Calculated properties

We ran r²SCAN on interstitial Cl in amorphous InGaZnO4 (cooling rate of 270 × 10¹² K/s) (at a site where it rests at charge -1 as a chloride ion, with Cl bonded to Zn at 2.47 Å, Zn at 2.52 Å, Ga at 2.53 Å, Fermi level at the conduction band minimum, against ½Cl2) (remark: a learned potential made the glass; not checked against measurements; one site in one model) and found that its E_form, charge state -1 is -0.58 eV.
We ran B2GP-PLYP-D3(BJ)//ωB97X-D3(BJ) on the gas-phase dissociative electron attachment e⁻ + ZnCl(OPh) → ZnCl + OPh⁻ (remark: not checked against measurements) and found that its thermodynamic threshold (T = 0 K) is 0.69 eV.